Calculated properties

| Compound | Space group | System | Theory | Remark | Result | experiment |
|---|---|---|---|---|---|---|
| polar orthorhombic (Pca21) HfO2 with Mn on 6.25% of the cation sites and compensating vacancies on 3.12% of the O sites | - | stress-free, one quasi-random Hf30Mn2O62 cell | r2SCAN+rVV10 | - | mean static dielectric constant at fixed strain 20.6; static dielectric constant for E ∥ a (long axis), clamped cell 18.5; clamped static relative permittivity along b 21.4; low-frequency dielectric constant along [001], the polar axis, at constant strain 22.0 | - |
| hydrogenated amorphous SiCN with 39 atomic percent hydrogen (simulated as Si$_{36}$N$_{22}$C$_{28}$H$_{54}$) | - | reaction Si-C + HCl → Si-Cl + H-C of one molecule with one Si-C bond, one bond selected for low E$_{TS}$, r = 1.92 Å, θ(Si–C–X) = 93°/102°/146°, nearest neighbors of attacked Si: 2 N and 2 C, of leaving C: 1 H and 3 Si | r2SCAN on r2SCAN+rVV10 geometries | barely checked against measurements; the glass is a bond-switching model; probably about 0.2 eV too low, to judge by coupled cluster on molecules; the highest of 2 saddles | energy of the activated complex relative to the free gas and the bare glass 0.17 eV; activation energy relative to the molecule's lowest-energy state next to the bond 0.30 eV | - |
| wurtzite GaN co-doped with Be (25% of cation sites) and Sn (25% of cation sites) | - | relaxed lattice parameters and positions (zero stress), one Ga$_{24}$Be$_{12}$Sn$_{12}$N$_{48}$ SQS, no configurational averaging | r²SCAN | not checked against measurements | thickness-mode electromechanical coupling coefficient kt² 2.8 % | - |
| gas-phase dissociative ionization e⁻ + (SiMe2OMe)2O → CH3OSi(CH3)2OSi(CH3)2OCH2 + H⁺ + 2 e⁻ | - | parent molecule: 1,3-dimethoxytetramethyldisiloxane | B2GP-PLYP-D3(BJ)//ωB97X-D3(BJ) | not checked against measurements | thermochemical threshold E$_{th}$(0 K) 17.56 eV | - |
| 3C-SiC | - | phosphorus replacing silicon | DD-RSH-CAM + a hydrogenic model with r2SCAN's band mass | this method missed its lab check | (0/1+) donor level above the valence band 2.40 eV; (0/1+) donor level below the conduction band 0.04 eV | SiC (6H, P63mc): defect level below the conduction band = 0.085 eV (for P, donor, shallower of two levels); SiC (phase not stated): defect level below the conduction band = 60 meV (for P, donor, hexagonal site) |
| a-SiO$_{2}$ surface at a coverage of 4.1 OH/nm² | - | band of the Si-H stretch of SiH2 bonded to I and O (2 modes per cell) at the reacting site after the step O-H* + SiH2I2 → O-SiH2I* + HI, lateral cell size 1.5 nm² | r2SCAN+rVV10 | one small patch, and a learned potential made the glass; the product may have lower forms | d$_{avg}$ of the bonds involved in the stretching mode 1.473 Å; longitudinal interatomic force constant (Cartesian IFC) of the bond 17.8 eV/Å² | - |
| formation of CH$_{3}$C(C)CH$_{2}$* and NH$_{2}$* from CH$_{3}$C(C)(CH$_{2}$)NH$_{2}$* on the Mo/N-terminated (001) facet of β-phase Mo$_{2}$N | - | - | harmonic transition-state theory on rev-vdW-DF2 | this method missed its lab check on barriers | log10 of the forward rate constant in s⁻¹ at 200 °C 4.6; log10 of the forward rate constant in s⁻¹ at 300 °C 6.4; log10 of the forward rate constant in s⁻¹ at 400 °C 7.7; 300 °C reverse rate constant per site at unit coverages, log10(k/s⁻¹) 0.4 | - |
| bare W(110) surface | - | reaction [C2H3O2]* + Hf(NMe2)4 → NMe2* + [C2H3O2]Hf(NMe2)3* (Hf(NMe2)4 = tetrakis(dimethylamido)hafnium) at a full inhibitor layer of acetic acid (bound by AcOH → C2H3O2* + ½ H2; 7.4 per nm²), lateral cell area: 1.48 nm² | optB88-vdW//r2SCAN+rVV10 | not checked against measurements; from a constrained structure, not a true saddle | transition-state level, with the zero of energy at the separated reactants 6.83 eV; transition-state energy relative to the adsorbed state 7.61 eV | - |
| Al,P co-doped antipolar orthorhombic Pbca Hf$_{0.5}$Zr$_{0.5}$O$_{2}$ with 9.38% Al and 9.38% P on the cation sites | - | relaxed lattice parameters and positions (zero stress), one Hf$_{13}$Zr$_{13}$Al$_{3}$P$_{3}$O$_{64}$ SQS, no configurational averaging | r2SCAN+rVV10 | - | effective CN of Al 4.7; mean bond length of aluminum atoms 1.884 Å; effective CN of Hf 6.5; mean bond length of hafnium atoms 2.120 Å; effective CN of Zr 6.3; mean bond length of zirconium atoms 2.131 Å | - |
| free-standing wz-GaN(11-20) (bulk space group P6_3mc, thickness of 10 cation layers) | - | ε$_{xx}$ = ε$_{yy}$ = +2%, clean slab | one-shot HSE06 on r2SCAN+rVV10 orbitals and geometries | not checked against measurements; the k-mesh can miss a band edge | mean IE of the two faces 6.69 eV; EA (average of both surfaces) 3.78 eV; calculated bandgap energy (counting any surface states) 2.91 eV | - |
| monoclinic HfO$_{2}$ | P2$_{1}$/c, No. 14 | pair made of a missing oxygen atom and tin replacing hafnium, charge +1, spin 1/2, on the O site with 3 Hf at a mean 2.08 Å, about C1 symmetry, nucleus: Sn with 6 O at 2.07 to 2.33 Å, part of the defect and with the most spin | HSE06 | this charge is never the stable one; the isotropic part lacks core polarization | isotropic ¹¹⁹Sn hyperfine coupling constant A$_{iso}$ -11669 MHz; anisotropic ¹¹⁹Sn hyperfine coupling constant b (A∥ = a + 2b) -179 MHz | - |
| CH3N(CH2)CH2CH2N(CH3)CH3 adsorbed on Si-terminated CoSi2(111) | - | - | optB88-vdW//rev-vdW-DF2 | the same calculation in rev-vdW-DF2 missed its lab check | reaction energy to form it from the gases CH$_{4}$, NH$_{3}$ and H$_{2}$ 4.71 eV | - |
| low-density non-crystalline InGaZnO$_{4}$ (mass density 5.24 g/cm³) | - | Ga atom (neighbours O at 1.81, 1.82, 1.87 and 1.92 Å; nearest metal Zn at 2.88 Å; 4.72 Å from the defect) at an O vacancy (charge +1; the missing O was bonded to 1 In, 1 Ga and 1 Zn; nearest metals In at 2.3 Å, Zn at 2.6 Å, Zn at 2.8 Å, Ga at 2.9 Å and In at 3.1 Å) | r²SCAN | a learned potential made the glass; it may ionize in a larger cell; this form is never the stable one in HSE06 | N$_{s}$↑ − N$_{s}$↓ in the atom's PAW sphere 0.005 electrons; on-site p spin magnetisation within the PAW radius 0.004 electrons; net spin of d character in the atom's projector augmented-wave sphere 0.001 electrons | - |
| O-transfer step from adsorbed HCO to the Ir(111) surface, HCO* → CH* + O* | - | - | rev-vdW-DF2 | this method missed its lab check | activation energy from the adsorbed reactant 1.42 eV | - |
| a 6-atom Ir cluster on monolayer WS2 | - | unreacted with the surface | r2SCAN+rVV10 | this method missed its lab check | energy of the heaped or upright form less the flat-lying form -1.29 eV | - |
| BaPtP | P2$_{1}$3, No. 198 | - | r²SCAN | - | lattice parameter along the a axis 6.569 Å | a = 6.533 Å (SrSi2-type derivative) |